Relaxed structures from a DFT study of interstitial O near the interface of HfSiO4 on Si(001)

They can include metastable forms and reference structures, such as a clean host or a free molecule. Learned potentials proposed many of the starting structures, and made any amorphous part.

A periodic cell (H4Hf19O89Si123, charge -1, net moment 1 μB), relaxed in r2SCAN:
235
Lattice="10.8885 0 0 0 10.8885 0 -1.2979 0.0441 32.6726" pbc="T T T"
O 1.204 3.951 0.047
O 9.318 1.387 0.098
O 3.661 6.828 0.17
Si 0.252 5.253 0.368
Si 4.837 5.724 0.427
Si 5.574 10.278 0.357
Si 8.166 2.473 0.56
Si 7.401 8.678 0.564
Si 2.255 2.866 0.699
Si 2.549 7.932 0.655
Si 10.395 0.329 0.764
Si 6.496 1.242 1.7
Si 9.347 4.183 1.683
Si 6.465 6.873 1.748
Si 3.818 9.549 1.804
Si 3.826 4.121 1.879
Si 9.14 9.578 1.882
Si 1.088 6.746 1.999
Si 1.031 1.469 2.093
Si 7.898 5.492 3.045
Si 5.201 2.678 3.109
Si 2.465 0.013 3.21
Si 5.112 8.162 3.223
Si 10.541 8.176 3.184
Si 7.82 0.039 3.263
Si 10.563 2.898 3.301
Si 2.479 5.435 3.334
Si 6.559 4.095 4.456
Si 9.191 6.816 4.537
Si 1.066 9.533 4.531
Si 3.816 1.388 4.551
Si 9.207 1.438 4.574
Si 3.811 6.833 4.641
Si 6.475 9.534 4.593
Si 1.076 4.134 4.682
Si 5.134 0.026 5.949
Si 10.599 0.04 5.888
Si 7.861 2.781 5.934
Si 5.205 5.438 5.903
Si 2.411 8.201 5.949
Si 7.853 8.173 5.933
Si 2.445 2.72 5.956
Si 10.566 5.51 5.96
Si 1.067 1.362 7.303
Si 6.508 1.398 7.282
Si 3.819 4.103 7.273
Si 9.228 4.12 7.314
Si 6.52 6.804 7.313
Si 1.049 6.854 7.306
Si 3.773 9.56 7.316
Si 9.24 9.557 7.253
Si 7.873 0.02 8.624
Si 2.436 5.474 8.623
Si 2.417 0.021 8.697
Si -0.293 2.743 8.664
Si 5.159 2.755 8.656
Si 7.876 5.465 8.703
Si -0.304 8.217 8.657
Si 5.141 8.181 8.668
Si 3.809 1.401 10.014
Si 9.208 1.373 10.005
Si 1.098 4.115 9.997
Si 3.765 6.822 10.023
Si 9.242 6.855 10.028
Si 1.055 9.536 10.046
Si 6.527 9.55 10.01
Si 6.5 4.096 10.051
Si -0.329 0.017 11.373
Si 5.169 0.038 11.374
Si 7.843 2.703 11.408
Si 2.479 2.787 11.381
Si -0.263 5.486 11.358
Si 5.128 5.475 11.399
Si 2.413 8.171 11.422
Si 7.87 8.192 11.411
Si 1.087 1.391 12.629
Si 9.239 4.115 12.654
Si 3.82 9.56 12.713
Si 6.475 1.36 12.829
Si 3.821 4.127 12.819
Si 1.064 6.798 12.805
Si 6.479 6.833 12.758
Si 9.217 9.562 12.78
Si 2.425 0.052 14.008
Si -0.246 2.766 13.959
Si 7.841 5.394 14.046
Si -0.334 8.168 14.139
Si 5.155 8.245 14.15
Si 5.15 2.757 14.242
Si 2.46 5.478 14.211
Si 7.834 10.869 14.198
Si 9.288 1.444 15.301
Si 1.05 4.049 15.438
Si 9.073 6.83 15.406
Si 1.126 9.553 15.371
Si 3.657 1.403 15.493
Si 6.606 4.071 15.595
Si 3.84 6.877 15.562
Si 6.521 9.499 15.672
Si -0.165 0.161 16.596
Si -0.503 5.343 16.613
Si 5.619 5.882 16.723
Si 2.704 8.548 16.829
Si 4.89 10.804 16.81
Si 1.987 2.432 16.923
Si 8.373 2.956 16.86
Si 7.331 7.551 16.908
O 9.361 4.224 17.239
O 0.885 1.24 17.285
O 3.841 9.651 17.436
H 9.973 10.312 17.641
O 0.275 6.281 17.662
O 5.346 0.819 18.095
H 5.245 5.515 18.109
O 8.267 2.034 18.153
O 2.005 8.289 18.268
O 2.325 2.943 18.399
O 7.675 7.552 18.494
Hf 0.555 7.24 19.357
O 3.139 0.636 19.604
Si 4.77 0.997 19.603
O -0.292 0.468 19.909
O 4.155 7.732 19.942
O 9.906 8.611 19.893
O 9.827 5.904 20.011
Hf 3.186 9.431 19.983
Hf 8.855 1.711 20.079
Hf 1.502 2.092 20.11
O 5.076 2.452 20.199
O -0.111 3.275 20.188
O 4.347 5.046 20.185
O 7.5 0.381 20.318
O 1.959 6.272 20.252
O 8.323 3.662 20.434
Hf 8.247 7.3 20.414
O 1.257 9.2 20.401
O 5.194 10.532 20.454
Si 3.539 6.386 20.646
Si 9.708 4.409 20.733
Si -0.226 9.882 20.689
Si 4.26 3.643 20.994
O 2.715 3.22 21.111
O 7.583 8.988 21.287
Si 6.6 10.351 21.457
O 7.055 6.211 21.648
O 1.428 0.993 21.936
O 3.194 9.747 22.031
O 9.273 1.718 22.19
O 3.655 6.61 22.215
O -0.57 10.034 22.224
O 9.944 4.743 22.303
O 9.288 7.363 22.363
O 4.924 3.896 22.47
O 5.708 9.217 22.597
Si 2.682 0.273 22.731
O 6.847 0.564 22.653
O 3.862 1.329 22.891
Si 7.967 1.613 23.203
Si 9.657 6.038 23.242
Hf 7.33 7.99 23.219
Hf 6.549 5.014 23.361
Hf 4.131 8.154 23.355
O 7.256 3.055 23.452
Hf -0.13 0.584 23.633
O 5.72 6.926 23.899
O 2.09 7.958 23.976
O 8.243 5.892 24.063
O 1.927 10.757 24.089
Hf 4.601 2.651 24.184
O 0.045 6.179 24.186
O 8.79 0.874 24.413
O 7.763 9.081 24.696
Si 1.372 6.789 24.858
O 5.629 1.25 25.021
O -0.243 9.96 25.047
O 2.507 5.64 25.089
O 0.399 1.821 25.241
O 5.589 4.394 25.154
O 4.008 9.136 25.193
O 3.058 3.104 25.32
Hf 1.779 9.393 25.72
Hf 8.827 10.185 25.909
Si 2.513 4.397 26.13
O 1.032 7.605 26.209
Si 5.945 1.058 26.578
Si 0.449 1.217 26.725
Si 4.532 9.243 26.727
O 1.025 4.431 26.801
O 7.474 0.648 26.858
O 1.456 10.887 26.948
O 5.094 10.692 27.097
O -1.031 0.771 27.176
Hf 5.628 4.412 27.198
O 5.599 8.109 27.159
O 5.677 2.49 27.267
O 3.526 4.611 27.415
O 8.829 8.858 27.38
O 3.127 9.103 27.517
O 7.497 4.907 27.666
O 1.011 2.138 28.045
O 9.459 3.349 28.647
Hf 0.493 4.171 28.624
Hf 8.454 1.129 28.728
Si 5.647 7.658 28.746
O 3.462 0.92 28.821
O 5.009 6.162 28.751
Si 8.551 4.725 28.875
Si 8.306 8.84 28.897
O -1.015 5.731 28.967
Si 2.143 1.698 29.231
O 7.218 7.647 29.184
O 7.674 10.255 29.281
O 5.171 3.791 29.534
O 1.544 5.751 29.583
O 4.73 8.631 29.633
Hf 3.168 9.892 29.558
O 2.216 3.285 29.722
Hf 3.56 4.996 29.67
O 7.125 2.101 29.768
O 1.432 8.837 29.753
O -0.986 0.718 29.911
O 9.652 8.595 29.857
O 7.66 4.603 30.241
O 1.561 0.599 30.288
Hf 0.116 7.103 30.267
Si 6.511 3.425 30.375
Hf 0.035 10.197 30.679
O 3.736 10.362 31.519
O 3.888 5.287 31.589
O -0.975 6.106 31.647
O 6.158 3.224 31.948
H 6.586 8.308 31.893
O 0.48 8.336 31.951
H 1.614 2.153 32.28
O -0.766 10.569 32.434

A periodic cell (H4Hf19O89Si123), relaxed in r2SCAN:
235
Lattice="10.8885 0 0 0 10.8885 0 -1.2979 0.0441 32.6726" pbc="T T T"
O 1.279 3.915 0.038
O 9.329 1.447 0.114
Si 2.966 8.335 0.132
O 3.707 6.887 0.151
Si 0.251 5.159 0.33
Si 4.902 5.787 0.407
Si 5.79 10.392 0.427
Si 8.185 2.518 0.605
Si 7.494 8.685 0.608
Si 10.41 0.347 0.688
Si 2.357 2.86 0.706
Si 6.605 1.293 1.818
Si 9.408 4.174 1.752
Si 6.537 6.885 1.762
Si 3.916 4.152 1.855
Si 3.943 9.569 1.876
Si 9.23 9.601 1.886
Si 1.109 1.422 2.029
Si 1.032 6.633 2.008
Si 5.266 2.726 3.149
Si 7.964 5.509 3.069
Si 2.544 0.025 3.218
Si 10.652 8.225 3.171
Si 7.938 0.051 3.313
Si 10.657 2.848 3.288
Si 2.592 5.487 3.297
Si 5.21 8.165 3.26
Si 6.633 4.119 4.495
Si 9.278 6.829 4.538
Si 3.879 1.414 4.566
Si 9.305 1.441 4.62
Si 1.136 4.155 4.646
Si 1.169 9.548 4.561
Si 6.565 9.553 4.62
Si 3.889 6.86 4.674
Si -0.203 0.042 5.918
Si 7.939 2.79 5.95
Si 5.272 5.45 5.927
Si 7.945 8.194 5.945
Si 5.203 0.042 5.954
Si 2.517 2.758 5.951
Si 10.642 5.517 5.952
Si 2.487 8.21 5.98
Si 1.138 1.392 7.313
Si 6.575 1.41 7.295
Si 3.882 4.119 7.295
Si 9.296 4.135 7.326
Si 6.593 6.821 7.324
Si 1.113 6.858 7.32
Si 3.846 9.58 7.336
Si 9.314 9.57 7.281
Si 7.933 0.029 8.634
Si 2.493 5.479 8.637
Si 2.483 0.041 8.702
Si -0.234 2.753 8.673
Si 5.221 2.76 8.662
Si 7.939 5.474 8.708
Si -0.243 8.215 8.669
Si 5.21 8.193 8.678
Si 3.87 1.414 10.028
Si 9.26 1.384 10.019
Si 1.15 4.123 10.015
Si 3.821 6.83 10.034
Si 9.294 6.863 10.043
Si 1.107 9.549 10.05
Si 6.587 9.562 10.027
Si 6.554 4.107 10.059
Si 5.22 0.041 11.378
Si 7.885 2.708 11.413
Si 2.529 2.786 11.381
Si -0.218 5.491 11.363
Si 5.176 5.477 11.403
Si 2.46 8.179 11.421
Si 7.92 8.195 11.419
Si -0.283 10.902 11.375
Si 1.134 1.386 12.63
Si 9.279 4.122 12.66
Si 3.862 9.566 12.719
Si 6.516 1.361 12.841
Si 3.859 4.127 12.825
Si 1.1 6.809 12.814
Si 6.521 6.838 12.766
Si 9.26 9.562 12.797
Si -0.206 2.757 13.93
Si 2.464 0.044 14.006
Si 7.876 5.401 14.04
Si 5.185 8.245 14.146
Si 5.171 2.743 14.241
Si 2.488 5.474 14.202
Si -0.3 8.169 14.159
Si 7.866 10.862 14.206
Si 9.332 1.447 15.288
Si 1.071 4.036 15.425
Si 9.102 6.822 15.434
Si 1.168 9.559 15.393
Si 3.679 1.384 15.516
Si 6.623 4.071 15.572
Si 3.863 6.872 15.556
Si 6.534 9.498 15.689
Si -0.125 0.18 16.596
Si -0.491 5.297 16.588
Si 5.634 5.869 16.709
Si 8.369 2.954 16.8
Si 2.729 8.52 16.839
Si 4.894 10.778 16.832
Si 2.009 2.438 16.908
Si 7.327 7.543 16.888
O 9.373 4.19 17.246
O 0.897 1.257 17.363
O 3.85 9.623 17.509
H 9.984 10.312 17.605
O 0.318 6.179 17.677
O 5.329 0.802 18.126
O 8.201 2.02 18.094
H 5.264 5.511 18.1
O 2.037 8.22 18.291
O 2.339 2.969 18.397
O 7.605 7.532 18.5
Hf 0.534 7.172 19.324
O 3.092 0.621 19.611
Si 4.725 0.981 19.612
O -0.374 0.437 19.844
O 9.852 8.556 19.778
Hf 8.776 1.7 19.98
Hf 1.455 2.071 20.006
O 9.761 5.877 20
Hf 3.143 9.406 19.953
O 4.107 7.719 20.088
O 5.023 2.433 20.226
O -0.168 3.245 20.153
O 4.262 5.031 20.243
O 7.431 0.375 20.307
O 1.89 6.258 20.339
O 8.266 3.625 20.428
Hf 8.183 7.279 20.384
O 1.206 9.199 20.354
Si -0.294 9.831 20.524
O 5.126 10.521 20.491
Si 9.655 4.377 20.711
Si 3.465 6.362 20.744
Si 4.175 3.605 21.003
O 2.638 3.147 21.112
O 7.522 8.974 21.284
Si 6.549 10.348 21.46
O 6.975 6.208 21.652
O 1.311 0.916 21.906
O 9.262 1.632 22.123
O 3.092 9.733 22.082
O -0.704 9.882 22.08
O 9.88 4.715 22.288
O 3.578 6.559 22.323
O 9.225 7.344 22.346
O 4.841 3.86 22.49
O 5.659 9.229 22.629
O 6.839 0.561 22.661
Si 2.576 0.263 22.754
O 3.755 1.311 22.938
Si 7.951 1.652 23.144
Si 9.587 6.015 23.22
Hf 7.272 7.989 23.215
Hf 6.488 5.019 23.326
Hf -0.27 0.35 23.359
O 7.301 3.115 23.358
Hf 4.06 8.168 23.374
O 5.673 6.948 23.921
O 1.994 7.97 24.015
O 8.177 5.891 24.055
O 1.759 10.868 24.14
Hf 4.479 2.675 24.183
O -0.029 6.151 24.176
O 8.82 0.963 24.377
O 7.749 9.117 24.686
Si 1.275 6.784 24.866
O 5.669 1.372 24.983
O -0.345 9.967 24.973
O 5.522 4.385 25.142
O 2.379 5.624 25.168
O 3.868 9.136 25.22
O 2.916 3.072 25.319
Hf 1.657 9.376 25.794
Hf 8.767 10.28 25.851
Si 2.428 4.358 26.177
O 0.899 7.605 26.21
Si 5.827 1.123 26.552
Si 4.386 9.309 26.758
O 7.327 0.648 26.94
O 0.958 4.258 26.874
O 9.696 1.126 26.994
O 4.898 10.802 26.982
Hf 5.603 4.436 27.177
O 5.523 8.25 27.202
O 5.537 2.514 27.291
O 0.979 10.507 27.261
O 3.475 4.581 27.426
O 8.791 9.15 27.484
O 3.02 9.159 27.577
O 7.522 4.707 27.664
Si 0.065 0.715 27.869
O 1.054 1.969 28.286
O 5.042 6.124 28.63
Hf 8.279 1.062 28.711
Hf 0.492 4.04 28.718
Si 5.597 7.652 28.728
O 9.457 3.188 28.861
Si 8.538 4.584 28.914
O -1.036 5.596 28.92
O 3.52 0.787 29.024
Si 8.269 8.886 28.992
O 7.173 7.684 29.124
O -0.716 0.299 29.263
Si 2.264 1.651 29.438
O 7.646 10.277 29.524
O 5.133 3.782 29.57
O 1.49 5.615 29.634
Hf 3.556 5.011 29.666
O 1.262 8.524 29.69
O 4.639 8.462 29.739
O 7.077 2.079 29.81
O 2.323 3.249 29.807
O 9.556 8.492 29.934
Hf 3.225 9.848 29.952
O 7.61 4.577 30.252
Hf 0.001 6.963 30.256
O 1.534 0.585 30.418
Si 6.458 3.417 30.42
Hf 0.171 9.954 30.719
O 4.31 10.68 31.516
O 3.94 5.371 31.556
O -1.151 5.918 31.586
O 2.126 9.504 31.735
H 6.652 8.341 31.919
O 6.134 3.238 31.997
O 0.202 8.074 32.138
O -0.966 10.677 32.125
H 1.748 2.171 32.293

A periodic cell (H4Hf19O89Si123), relaxed in r2SCAN:
235
Lattice="10.8885 0 0 0 10.8885 0 -1.2979 0.0441 32.6726" pbc="T T T"
O 9.255 1.41 0.177
O 1.151 3.943 0.154
O 3.546 6.833 0.204
Si 0.193 5.243 0.427
Si 4.778 5.782 0.433
Si 5.547 10.22 0.387
Si 8.096 2.49 0.603
Si 7.395 8.669 0.624
Si 2.436 7.942 0.686
Si 10.354 0.344 0.779
Si 2.232 2.894 0.807
Si 6.428 1.245 1.735
Si 9.284 4.195 1.756
Si 6.407 6.892 1.794
Si 3.749 9.549 1.838
Si 3.801 4.176 1.94
Si 9.111 9.591 1.941
Si 1.023 6.741 2.083
Si 0.992 1.473 2.151
Si 5.159 2.697 3.143
Si 7.829 5.505 3.094
Si 10.497 8.194 3.241
Si 2.414 0.01 3.253
Si 7.773 0.063 3.291
Si 10.503 2.898 3.343
Si 5.049 8.178 3.258
Si 2.438 5.452 3.392
Si 6.521 4.092 4.507
Si 3.783 1.391 4.581
Si 9.164 1.434 4.621
Si 9.147 6.816 4.578
Si 1.034 9.531 4.588
Si 6.442 9.535 4.617
Si 1.044 4.12 4.721
Si 3.779 6.845 4.697
Si 10.563 0.044 5.925
Si 5.169 5.44 5.94
Si 5.101 0.034 5.97
Si 2.41 2.714 5.988
Si 7.827 2.787 5.973
Si 10.526 5.508 5.984
Si 2.378 8.207 5.995
Si 7.813 8.182 5.963
Si 1.046 1.351 7.334
Si 6.489 1.385 7.307
Si 3.794 4.091 7.301
Si 9.21 4.11 7.345
Si 1.028 6.836 7.33
Si 6.498 6.797 7.342
Si 9.216 9.549 7.28
Si 3.762 9.554 7.342
Si 7.851 0.014 8.646
Si 2.413 5.464 8.644
Si 2.399 0.017 8.717
Si -0.31 2.739 8.687
Si 5.136 2.747 8.672
Si 7.857 5.463 8.722
Si -0.329 8.208 8.671
Si 5.124 8.179 8.69
Si 3.803 1.383 10.029
Si 9.202 1.356 10.02
Si 1.088 4.099 10.017
Si 3.759 6.803 10.035
Si 9.236 6.84 10.042
Si 6.523 9.534 10.028
Si 6.492 4.076 10.06
Si 1.051 9.513 10.053
Si 5.165 0.025 11.382
Si 7.834 2.69 11.414
Si 2.472 2.774 11.387
Si -0.271 5.478 11.368
Si 5.125 5.461 11.403
Si 2.406 8.155 11.427
Si 7.868 8.181 11.42
Si -0.335 10.886 11.376
Si 1.093 1.362 12.626
Si 9.236 4.099 12.654
Si 3.825 9.536 12.712
Si 6.48 1.337 12.835
Si 3.824 4.106 12.818
Si 1.063 6.786 12.812
Si 6.487 6.812 12.757
Si 9.223 9.539 12.789
Si -0.249 2.744 13.937
Si 2.435 0.03 14
Si 7.847 5.386 14.048
Si 5.164 8.226 14.139
Si 5.153 2.737 14.233
Si 2.462 5.464 14.2
Si -0.329 8.156 14.154
Si 7.839 10.847 14.204
Si 9.299 1.427 15.292
Si 1.052 4.024 15.403
Si 9.083 6.812 15.424
Si 1.143 9.543 15.375
Si 3.674 1.372 15.482
Si 3.853 6.855 15.542
Si 6.601 4.059 15.578
Si 6.526 9.47 15.672
Si -0.14 0.165 16.59
Si -0.491 5.302 16.596
Si 5.615 5.857 16.719
Si 8.359 2.948 16.821
Si 2.729 8.52 16.81
Si 4.906 10.783 16.81
Si 2.012 2.428 16.874
Si 7.323 7.522 16.912
O 9.362 4.195 17.223
O 0.903 1.25 17.298
O 3.849 9.634 17.454
H 9.983 10.303 17.61
O 0.325 6.188 17.66
O 5.386 0.795 18.086
O 8.215 2.035 18.119
H 5.228 5.484 18.1
O 2.048 8.209 18.243
O 2.379 2.974 18.335
O 7.638 7.518 18.503
Hf 0.586 7.175 19.328
O 3.182 0.645 19.573
Si 4.815 0.998 19.593
O -0.326 0.452 19.796
O 9.913 8.568 19.751
Hf 3.214 9.424 19.92
Hf 8.856 1.723 20.011
Hf 1.547 2.126 20.015
O 9.84 5.893 20.015
O 4.184 7.733 19.958
O 5.12 2.46 20.179
O -0.077 3.286 20.169
O 4.384 5.058 20.217
O 7.516 0.4 20.32
O 1.989 6.268 20.289
O 1.269 9.211 20.306
Hf 8.243 7.285 20.41
O 8.359 3.655 20.459
Si -0.232 9.851 20.488
O 5.226 10.549 20.471
Si 3.571 6.395 20.681
Si 9.745 4.405 20.752
Si 4.302 3.637 20.99
O 2.751 3.207 21.072
O 7.609 8.995 21.279
Si 6.638 10.375 21.479
O 7.061 6.213 21.656
O 1.419 0.946 21.784
O 3.205 9.74 21.981
O -0.622 9.912 22.043
O 9.356 1.66 22.114
O 3.693 6.639 22.248
O -0.888 4.76 22.32
O 9.314 7.37 22.336
O 4.957 3.872 22.478
Si 2.691 0.289 22.615
O 5.752 9.267 22.614
O 6.955 0.588 22.682
O 3.852 1.343 22.854
Si 8.073 1.671 23.178
Si 9.691 6.068 23.246
Hf 7.376 8.019 23.23
Hf -0.17 0.359 23.346
O 7.421 3.134 23.399
Hf 6.58 5.019 23.375
Hf 4.183 8.197 23.37
O 5.757 6.979 23.928
O 1.842 10.824 23.936
O 8.268 5.938 24.061
O 2.163 7.986 24.058
Hf 4.528 2.679 24.192
O 0.056 6.268 24.213
O 8.984 1.006 24.391
O 7.865 9.209 24.614
O -0.223 9.989 24.947
O 5.645 1.343 25.024
Si 1.35 6.883 24.96
O 5.575 4.38 25.137
O 4.029 9.33 25.144
O 2.952 3.136 25.259
O 2.378 5.677 25.318
Hf 1.813 9.547 25.663
Hf 8.902 10.261 25.912
Si 2.439 4.334 26.225
O 0.984 7.803 26.229
O 1.58 0.483 26.455
Si 6.009 1.127 26.574
Si 4.543 9.361 26.694
O 7.564 0.757 26.817
O 0.981 4.147 26.924
O 5.558 8.155 27.059
O 5.169 10.766 27.126
Hf 5.627 4.437 27.214
O -0.913 0.666 27.306
O 5.696 2.519 27.308
O 8.863 8.838 27.276
O 3.108 9.248 27.447
O 3.493 4.5 27.474
Si 0.638 0.592 27.726
O 7.515 4.852 27.682
O 1.018 1.95 28.61
O 5.032 6.128 28.615
Si 5.667 7.633 28.623
O 9.425 3.244 28.706
O 0.981 10.281 28.737
Hf 8.454 1.104 28.814
Hf 0.491 4.012 28.776
Si 8.373 8.777 28.808
Si 8.554 4.649 28.903
O -0.994 5.61 29.027
O 7.242 7.605 29.043
O 3.412 0.824 29.184
O 7.723 10.181 29.207
O 4.727 8.555 29.531
O 5.172 3.808 29.568
O 1.522 5.639 29.596
Hf 3.097 9.71 29.584
Hf 3.557 5.003 29.695
Si 2.213 1.66 29.794
O 7.067 2.022 29.848
O -1.176 8.503 29.77
O -1.035 0.699 30.043
O 2.332 3.292 30.028
O 1.634 8.431 30.144
O 7.658 4.538 30.267
Hf 0.122 7.038 30.334
Si 6.49 3.386 30.406
Hf 0.104 10.174 30.708
O 1.567 0.7 30.937
O 3.789 10.161 31.545
O 3.897 5.398 31.606
O -1.044 6.067 31.711
H 6.56 8.305 31.944
O 6.112 3.239 31.987
O 0.238 8.346 32.08
H 1.642 2.2 32.428
O -0.847 10.59 32.444

A periodic cell (H4Hf19O89Si123), relaxed in r2SCAN:
235
Lattice="10.8885 0 0 0 10.8885 0 -1.2979 0.0441 32.6726" pbc="T T T"
O 1.326 4.027 0.005
O 9.377 1.442 0.137
O 3.836 7.123 0.147
Si 0.369 5.314 0.391
Si 4.908 5.897 0.4
Si 8.283 2.571 0.639
Si 3.125 8.526 0.583
Si 10.431 0.317 0.733
Si 2.411 2.972 0.678
Si 7.604 8.755 0.736
Si 5.947 10.474 0.724
O 1.608 8.142 0.996
Si 9.49 4.249 1.707
Si 6.603 6.915 1.785
Si 6.722 1.434 1.936
Si 3.938 4.268 1.87
Si 1.199 1.447 1.961
Si 1.095 6.892 1.969
Si 4.222 9.722 2.144
Si 9.298 9.651 2.053
Si 8.029 5.536 3.085
Si 5.283 2.828 3.187
Si 10.747 2.892 3.244
Si 2.599 0.1 3.278
Si 2.605 5.618 3.287
Si 10.629 8.212 3.339
Si 8 0.128 3.426
Si 5.373 8.172 3.397
Si 6.682 4.18 4.526
Si 3.911 1.498 4.615
Si 1.205 4.229 4.618
Si 9.263 6.856 4.637
Si 1.21 9.591 4.596
Si 9.402 1.528 4.653
Si 3.944 6.896 4.712
Si 6.659 9.601 4.733
Si -0.137 0.099 5.954
Si 5.236 0.097 5.989
Si 2.544 2.838 5.978
Si 7.995 2.844 5.972
Si -0.208 5.531 5.972
Si 5.322 5.498 5.972
Si 2.544 8.261 6.007
Si 7.99 8.226 6.058
Si 1.192 1.449 7.345
Si 6.629 1.454 7.311
Si 3.929 4.165 7.326
Si 1.158 6.888 7.323
Si 9.386 9.617 7.324
Si 9.341 4.176 7.362
Si 6.616 6.864 7.391
Si 3.886 9.626 7.371
Si 2.522 0.083 8.729
Si 7.975 0.063 8.653
Si -0.2 2.786 8.703
Si 5.268 2.794 8.677
Si 2.532 5.52 8.655
Si 7.978 5.508 8.741
Si -0.182 8.245 8.689
Si 5.232 8.234 8.721
Si 3.918 1.447 10.041
Si 9.295 1.414 10.039
Si 1.189 4.159 10.029
Si 6.628 9.597 10.047
Si 6.592 4.137 10.079
Si 3.845 6.866 10.06
Si 9.34 6.899 10.057
Si 1.154 9.578 10.069
Si -0.253 0.032 11.38
Si 5.256 0.07 11.392
Si 7.915 2.732 11.426
Si 2.567 2.811 11.385
Si -0.182 5.522 11.374
Si 5.203 5.502 11.412
Si 2.489 8.205 11.444
Si 7.958 8.222 11.428
Si 1.171 1.401 12.619
Si 9.313 4.145 12.658
Si 3.894 9.591 12.724
Si 3.889 4.147 12.83
Si 1.13 6.835 12.828
Si 6.553 6.86 12.762
Si 9.295 9.583 12.805
Si 6.547 1.386 12.851
Si -0.169 2.77 13.909
Si 2.482 0.055 14.005
Si 7.899 5.413 14.028
Si 5.213 8.263 14.137
Si 5.19 2.756 14.245
Si 2.511 5.484 14.201
Si -0.271 8.189 14.168
Si 7.899 10.883 14.201
Si 9.376 1.464 15.265
Si 1.097 4.037 15.414
Si 9.127 6.83 15.415
Si 1.196 9.573 15.41
Si 3.689 1.392 15.51
Si 3.891 6.878 15.537
Si 6.645 4.083 15.561
Si 6.56 9.521 15.667
Si -0.102 0.199 16.599
Si -0.474 5.293 16.558
Si 5.657 5.88 16.691
Si 8.393 2.96 16.762
Si 7.34 7.559 16.827
Si 2.766 8.509 16.83
Si 4.908 10.779 16.806
Si 2.03 2.448 16.908
O 9.393 4.192 17.238
O 0.909 1.275 17.398
O 3.886 9.611 17.506
O 0.367 6.18 17.621
H 9.982 10.33 17.587
O 8.211 1.986 18.027
O 5.319 0.83 18.088
H 5.298 5.55 18.095
O 2.111 8.173 18.297
O 2.367 2.976 18.398
O 7.606 7.549 18.44
Hf 0.55 7.151 19.278
O 3.067 0.597 19.582
Si 4.697 0.964 19.567
O 9.875 8.522 19.716
O -0.385 0.399 19.82
Hf 8.758 1.658 19.908
O 9.759 5.828 19.891
Hf 3.151 9.375 19.933
Hf 1.437 2.023 19.953
O -0.208 3.178 20.053
O 7.408 0.333 20.217
O 4.995 2.403 20.206
O 4.196 5.006 20.23
O 8.233 3.58 20.329
Hf 8.209 7.24 20.288
O 4.049 7.68 20.261
O 1.208 9.181 20.326
O 1.822 6.203 20.356
O 5.105 10.475 20.4
Si -0.297 9.793 20.492
Si 9.628 4.328 20.591
Si 3.378 6.289 20.822
Si 4.131 3.57 20.968
O 2.602 3.091 21.094
O 7.603 8.95 21.184
Si 6.547 10.273 21.35
O 7.016 6.147 21.546
O 1.253 0.897 21.91
O -0.721 9.84 22.049
O 9.189 1.582 22.085
O 3.061 9.723 22.068
O 9.848 4.631 22.168
O 9.255 7.291 22.252
O 4.821 3.832 22.439
O 3.449 6.409 22.407
O 5.698 9.119 22.419
O 6.771 0.489 22.57
Si 2.506 0.224 22.764
O 3.686 1.267 22.973
Si 7.853 1.589 23.082
Si 9.623 5.943 23.094
Hf 7.302 7.934 23.096
Hf 6.5 4.995 23.22
Hf 4.094 8.142 23.244
Hf -0.37 0.346 23.31
O 7.194 3.04 23.292
O 5.719 6.856 23.757
O 0.107 6.05 23.908
O 8.231 5.815 23.958
Hf 4.514 2.641 24.118
O 2.088 7.975 24.145
O 1.656 10.79 24.131
O 8.692 0.932 24.343
O 7.699 9.032 24.616
Si 1.262 6.717 24.802
O 4.467 9.137 24.894
O 5.68 1.346 24.971
O -0.527 10.002 24.955
O 5.526 4.37 25.108
O 2.361 5.604 25.218
O 2.948 3.04 25.26
Hf 1.332 9.292 25.721
Hf 8.567 10.256 25.815
O 0.564 7.49 26.043
Si 2.418 4.285 26.137
Si 5.668 1.084 26.546
Si 4.365 9.283 26.481
O 0.927 4.096 26.78
O 2.887 8.898 26.923
O 4.615 10.831 26.9
O 7.151 0.561 26.98
O 9.605 1.024 26.978
Hf 5.535 4.408 27.105
O 5.46 8.359 27.249
O 5.421 2.49 27.283
O 3.43 4.507 27.416
O 0.774 10.215 27.432
O 8.617 9.134 27.481
O 7.452 4.631 27.629
Si -0.038 0.582 27.862
O 1.05 1.793 28.194
Hf 0.472 3.889 28.614
O 4.902 6.173 28.609
Hf 8.17 1.027 28.694
Si 5.429 7.719 28.739
O 9.412 3.096 28.788
Si 8.491 4.484 28.84
O -1.085 5.491 28.794
Si 8.137 8.869 29.002
O 3.501 0.644 29.194
O 7 7.718 29.204
O -0.821 0.346 29.299
Si 2.212 1.547 29.409
O 1.441 5.515 29.452
O 5.123 3.813 29.62
Hf 3.52 4.985 29.644
O 7.587 10.269 29.587
O 2.263 3.154 29.719
O 4.421 8.517 29.729
O 7.02 2.082 29.8
O 1.198 8.417 29.939
O 9.495 8.447 29.864
Hf -0.046 6.851 29.978
O 7.65 4.55 30.233
O 1.44 0.534 30.428
Si 6.455 3.429 30.446
Hf 3.154 9.898 30.382
Hf 0.008 9.956 30.684
O 3.822 5.426 31.531
O -0.818 6.222 31.661
O 4.2 10.639 31.827
O 6.182 3.246 32.024
H 6.723 8.512 32.008
O 1.708 9.574 31.989
O -1.123 10.465 32.142
H 1.825 2.333 32.244
